At the r2SCAN+rVV10 level, the band of the symmetric C-H stretch of CH3 bonded to N (2 modes per cell) at the reacting site after the step O-H* + SiMe2(NMe2)2 → O-SiMe2(NMe2)* + HNMe2 on hydroxylated α-Al2O3(0001), with 15.3 bridging OH per nm² (1.4 nm² cell) (remark: such values missed their lab check in r2SCAN+rVV10; the product may have lower forms) shows a harmonic wavenumber of the band's lowest mode of 2940 cm-1 and a harmonic wavenumber of the band's highest mode of 2945 cm-1.

According to r2SCAN+rVV10, the band of the rock of CH3 bonded to N (mixed with the rock of CH3 bonded to C; the higher in wavenumber of 2 such; 2 modes per cell) at the reacting site after the step N-H* + Hf(NEtMe)4 → N-Hf(NEtMe)3* + HNEtMe on α-cristobalite SiO2(101) with 4.9 NH2 per nm² (1.6 nm² cell) (remark: such values missed their lab check in r2SCAN+rVV10; one of several forms of this termination; the product may have lower forms) has a harmonic wavenumber of the band's lowest mode of 1227 cm-1 and a harmonic wavenumber of the band's highest mode of 1236 cm-1.

According to r2SCAN+rVV10, the band of the wag of CH2 bonded to C and N (2 modes per cell) at the reacting site after the step N-H* + Hf(NEtMe)4 → N-Hf(NEtMe)3* + HNEtMe on AlN(10-10), with one NH2 on each top Al and one H on each top N (0.9 nm² cell) (remark: noisy force constants; the product may have lower forms) has a harmonic wavenumber of the band's lowest mode of 1356 cm-1 and a harmonic wavenumber of the band's highest mode of 1362 cm-1.

At the r2SCAN+rVV10 level, the band of the antisymmetric C-H stretch of CH3 bonded to N (mixed with the antisymmetric C-H stretch of CH3 bonded to C; the higher in wavenumber of 2 such; 6 modes per cell) at the reacting site after the step Hf(NEtMe)4 → Hf(NEtMe)3* + NEtMe* on unpassivated Si(100) reconstructed into asymmetric dimers with p(2×2) periodicity (1.2 nm² cell) (remark: the product may have lower forms) shows a harmonic wavenumber of the band's lowest mode of 3015 cm-1, a harmonic wavenumber of the band's highest mode of 3107 cm-1, a harmonic wavenumber (as seen by a field normal to the surface) of 3059 cm-1 and a harmonic wavenumber (as seen by a field parallel to the surface) of 3067 cm-1.

At the r2SCAN+rVV10 level, the band of the symmetric N-H stretch of NH2 bonded to Si (2 modes per cell) at the reacting site after the step N-H* + Hf(NEtMe)4 → N-Hf(NEtMe)3* + HNEtMe on NH2/NH-terminated β-Si3N4(0001) (6.0 NH2 nm⁻², 6.0 NH nm⁻²) (1.5 nm² cell) (remark: such values missed their lab check in r2SCAN+rVV10; the product may have lower forms) shows a harmonic wavenumber of the band's lowest mode of 3481 cm-1 and a harmonic wavenumber of the band's highest mode of 3503 cm-1.

At the r2SCAN+rVV10 level, the band of the bend of GeH bonded to three Ge (4 modes per cell) at the reacting site before the step SiH3* → SiH* + H2(g) (at two bonded surface atoms (Ge-SiH3 and Ge-H)) on otherwise H-saturated Ge(110) surface (1.4 nm² cell) shows a harmonic wavenumber of the band's lowest mode of 557 cm-1 and a harmonic wavenumber of the band's highest mode of 599 cm-1.